DFT results

[MACE-MPA-0 (machine-learned potential)] intermetallic TiV3Cr8 (P-4m2, no. 115): energy of mixing from TiCr2 and VCr2 in the Fd-3m structure = -9.468 meV/atom